Computed values

formula & symmetry & system & theory & density of states within about 0.2 eV of the Fermi level [states/eV per atom] \\
\hline
hafnium platinum silicide (HfPtSi$_2$) & Pmn2$_1$ & (100) surface, film thickness 8.2 Å & DFT (PBE) & 0.385 \\
D023 zirconium trialuminide & I4/mmm & - & DFT (PBE) & 0.274 \\